Calculated properties

## hcp Ru(0001) / 3.5 H atoms nm⁻² / hcp Ru(0001), stack order bottom → top, close-packed rows ∥
DFT (r2SCAN) results
remark: an idealized interface
average QTAIM (Bader) charge of the interlayer H atoms: -0.23 e
smallest distance between an hydrogen atom and any ruthenium atom: 1.92 Å